Computed values

formula, system, method, remark, result
non-crystalline Ge21Sb39Se40, -, r²SCAN+rVV10, a learned potential made the glass; its conductivities tend to be high, amorphous limit of thermal conductivity (Cahill–Pohl) at 300 K 0.31 W m⁻¹ K⁻¹; high-temperature minimum thermal conductivity (Cahill model) 0.32 W m⁻¹ K⁻¹; longitudinal sound speed cL 2.60 km s⁻¹; vT 1.43 km s⁻¹
amorphous Ge29Sb18Se53, -, r²SCAN+rVV10, a learned potential made the glass; this method failed its lab check; its conductivities tend to be low, Allen–Feldman (AF) thermal conductivity at T = 300 K 0.163 W m⁻¹ K⁻¹; heat diffusivity at 300 K 0.119 mm²/s
non-crystalline La0.7Al0.15Zr0.1Hf0.05O1.575, -, r²SCAN+rVV10, a learned potential made the glass, amorphous limit of thermal conductivity (Cahill–Pohl) at 300 K 0.77 W m⁻¹ K⁻¹; high-temperature minimum thermal conductivity (Cahill model) 0.84 W m⁻¹ K⁻¹; longitudinal sound speed cL 4.61 km s⁻¹; vT 2.36 km s⁻¹
amorphous La30Zr29Al24Hf17 oxide, -, r²SCAN+rVV10, a learned potential made the glass, dens. 5.976 g/cm^3; Young's modulus E 125.056 GPa; mean coordination of the cations 6.126; mean bond distance 2.203 Å; formation energy -3.625 eV atom⁻¹
amorphous Si76Ba14Al10 oxynitride with 16% N, -, r²SCAN+rVV10, a learned potential made the glass, average Born dynamical charge of aluminum 2.70 e; average Born dynamical charge of barium 2.61 e; average Born dynamical charge of nitrogen -2.04 e; average Born dynamical charge of oxygen -1.75 e; average Born dynamical charge of silicon 3.12 e
non-crystalline Al0.74B0.26O1.5, -, r²SCAN+rVV10, a learned potential made the glass, average Born dynamical charge of aluminum 2.79 e; average Born dynamical charge of boron 2.24 e; average Born dynamical charge of oxygen -1.76 e
non-crystalline Ti0.42Ta0.4Si0.11Ba0.07O2.13, -, r²SCAN+rVV10, a learned potential made the glass; this method failed its lab check; its conductivities tend to be low, Allen–Feldman (AF) thermal conductivity at T = 300 K 0.750 W m⁻¹ K⁻¹; heat diffusivity at 300 K 0.331 mm²/s
non-crystalline Si0.9Ba0.1OxNy (N/(N+O) = 0.71), -, DFT (r2SCAN), a learned potential made the glass, εs 8.813
non-crystalline Si0.53Mg0.28K0.13Zn0.06O1.465, -, DFT (r2SCAN), a learned potential made the glass, εs 7.265
non-crystalline In0.55Zn0.39Ga0.06O1.305, -, r²SCAN+rVV10, a learned potential made the glass, amorphous limit of thermal conductivity (Cahill–Pohl) at 300 K 0.90 W m⁻¹ K⁻¹; high-temperature minimum thermal conductivity (Cahill model) 1.0 W m⁻¹ K⁻¹; longitudinal sound speed cL 4.97 km s⁻¹; vT 2.47 km s⁻¹
amorphous As16Ge11Te73, -, r²SCAN+rVV10, a learned potential made the glass, harmonic lattice specific heat CV at 100 K 0.177 J/g·K; harmonic lattice specific heat CV at 150 K 0.198 J/g·K; harmonic lattice specific heat CV at 200 K 0.207 J/g·K; harmonic lattice specific heat CV at 250 K 0.212 J/g·K; harmonic lattice specific heat CV at 300 K 0.214 J/g·K; harmonic lattice specific heat CV at 400 K 0.217 J/g·K
amorphous La2O3, "As on La's site, mean over sites", hybrid DFT (HSE06), this method failed its lab check; a learned potential made the glass, effective on-site correlation energy U at charge +1 -2.27 eV; effective on-site correlation energy U at charge 0 2.78 eV